Calculated properties

FeSnPb [Ima2], on the lattice of RuSnPb by GGA-PBEsol -> density of states within about 0.2 eV of the Fermi energy 0.939 states/eV per atom, spin polarization near the Fermi level -47.78 %, maximum spin magnetic moment on a single atom 2.157 Bohr magnetons